Calculated properties

| Compound | Space group | Case | Theory | Remark | Result |
|---|---|---|---|---|---|
| rhombohedral ordered MgGe0.5Si0.5O3 | R3, #146 | neutral Mg vacancy defect (site 1 of 2), pure-element reservoirs, 40-atom supercell | LDA | doubtful: it includes the strain energy of another functional's geometry | formation energy 9.37 eV |
| trigonal ZrSSe | P3m1, #156 | neutral S vacancy defect, 27 atoms per supercell | r2SCAN+D3(BJ) | doubtful | net spin moment of the cell 0.380 μB; largest spin moment on one atom 0.042 μB |